Sc3InN4 [Cmmm], +2% [001] uniaxial strain; LDA; electron effective mass: 0.30 m_e
HfSnSi2O8 [P2]; LAK; electron effective mass: 0.47 m_e
Al2PAs [R3m]; revPBE+D3(BJ); electron effective mass: 0.32 m_e
Mg2TiHfO6 [R3]; GGA-PBEsol (remark: doubtful); electron effective mass: 3.66 m_e